DFT results

At the transition-state theory on r2SCAN+rVV10 (no better than guessing on published processes) level, the initial uptake of MoO2Cl2 with no inhibitor on Ru(0001), with a quarter layer of O in hcp hollows (2×2) versus amorphous HfO2 with 6.7 OH per nm² (partial pressure of the precursor: 10 Pa) (remark: this method missed its lab check on sticking probabilities; first steps on ideal surfaces, not a film's selectivity; one patch of a glass that a learned potential made; this approach missed its lab check on selectivity; uptake on O-covered Ru may be too high) shows a log10 of the uptake rate on O-covered Ru over that on HfO2 (250 °C) of 0.0, a log10 of the uptake rate on O-covered Ru over that on HfO2 (400 °C) of 0.0 and a log10 of the uptake rate on O-covered Ru over that on HfO2 (550 °C) of -0.1.